Simulation summary

Formula, Space group, Functional, Remark, Magnetization M [μB/atom]
Cu13Se16Ti5, I-4, r2SCAN+rVV10, the magnetic order is undecided, 0.03